First-principles data

| Formula | System | Functional | Remark | log₁₀[k_∞(100 °C)/(cm³ molec⁻¹ s⁻¹)] | log₁₀[k_∞(200 °C)/(cm³ molec⁻¹ s⁻¹)] | log₁₀[k_∞(300 °C)/(cm³ molec⁻¹ s⁻¹)] | log₁₀[k_∞(400 °C)/(cm³ molec⁻¹ s⁻¹)] |
|---|---|---|---|---|---|---|---|
| the gas-phase protolysis MoCl5 + CH3OH → Mo(CH3O)Cl4 + HCl | - | transition-state theory with Eckart tunneling on ωB97M-V//ωB97X-D3(BJ) | this method missed its lab check on rates | -15.1 | -14.9 | -14.8 | -14.7 |
| gas-phase proton-transfer reaction WCl5 + CH3OH → W(CH3O)Cl4 + HCl | - | transition-state theory with Eckart tunneling on PBE0-D3(BJ)//ωB97X-D3(BJ) | the same calculation in ωB97M-V missed its lab check on rates; overstated, as the saddle lies below the reactants; strong spin-orbit coupling is left out | -12.9 | -13.1 | -13.2 | -13.2 |
| the gas-phase ligand exchange Rh(acac)(cod) + SiH2Cl2 → Rh(cod)Cl + SiH2ClOC(CH3)(CHC(CH3)(O)) | acac: acetylacetonate, cod: 1,5-cyclooctadiene | transition-state theory with Eckart tunneling on ωB97M-V//ωB97X-D3(BJ) | not checked against measurements | -22.8 | -21.3 | -20.3 | -19.5 |
| the gas-phase reaction Hf(CH3O)3Cp + SiH3NHSiH3 → Hf(N(SiH3)2)(CH3O)3 + CpH | second reactant: a molecular model of an imide bridge; surface modeled: silicon nitride | transition-state theory with Eckart tunneling on PW6B95-D3(BJ)//ωB97X-D3(BJ) | not checked against measurements | -30.4 | -27.6 | -25.6 | -24.2 |
| gas-phase abstraction reaction of H atoms with SiCl(CH3)3 to give SiCl(CH2)(CH3)2 and H2 | - | transition-state theory with Eckart tunneling on PBE0-D3(BJ)//ωB97X-D3(BJ) | - | -14.0 | -13.3 | -12.8 | -12.4 |
| gas-phase ligand-exchange reaction SiBr4 + Al(CH3)3 → SiBr3CH3 + Al(CH3)2Br | - | transition-state theory with Eckart tunneling on ωB97M-V//ωB97X-D3(BJ) | not checked against measurements | -26.4 | -24.0 | -22.3 | -21.1 |
| the gas-phase ligand exchange SiHCl3 + TiCl4 → SiCl4 + TiHCl3 | - | transition-state theory with Eckart tunneling on PBE0-D3(BJ)//ωB97X-D3(BJ) | not checked against measurements | -30.8 | -27.4 | -25.2 | -23.6 |
| the gas-phase ligand exchange MoO2Br2 + SiCl4 → MoO2BrCl + SiBrCl3 | - | transition-state theory with Eckart tunneling on PW6B95-D3(BJ)//ωB97X-D3(BJ) | not checked against measurements | -32.4 | -28.7 | -26.3 | -24.6 |
| gas-phase proton-transfer reaction SiH2I2 + HCOOH → SiHI2OCHO + H2 | - | transition-state theory with Eckart tunneling on r2SCAN-D4//ωB97X-D3(BJ) | the same calculation in ωB97M-V missed its lab check on rates | -24.3 | -22.4 | -21.1 | -20.2 |
| abstraction reaction MoO2Cl2 + CH3 → MoO2Cl + CH3Cl in the gas phase | - | transition-state theory with Eckart tunneling on PW6B95-D3(BJ)//ωB97X-D3(BJ) | not checked against measurements | -19.3 | -18.0 | -17.1 | -16.4 |
| gas-phase oxidative addition Ru(C2H5)Cp(CO) + SiH2Cl2 → RuH(SiHCl2)(C2H5)Cp(CO) | - | transition-state theory with Eckart tunneling on PBE0-D3(BJ)//ωB97X-D3(BJ) | the same calculation in ωB97M-V missed its lab check on rates; may be far slower at low pressure | -20.3 | -19.2 | -18.5 | -17.9 |
| gas-phase proton-transfer reaction WF6 + N2H4 → W(NH2NH)F5 + HF | - | transition-state theory with Eckart tunneling on ωB97M-V//ωB97X-D3(BJ) | this method missed its lab check on rates | -24.9 | -22.6 | -21.0 | -19.9 |